Calculated properties

| crystal | symmetry | system | functional | absorbed-to-incident intensity ratio I_abs/I_0 at 589 nm (free-standing film) [%] | absorbed-to-incident intensity ratio I_abs/I_0 at 193 nm (free-standing film) [%] |
|---|---|---|---|---|---|
| monoclinic AlB3N2P2 | No. 8 | sheet, 2L | GW (G0W0 from PBEsol) | 0.000 | 22.82 |